BaCaAuCl2F3 (Cmme) was studied in DFT-HSE06, where its calculated band gap Eg equals 3.11 eV.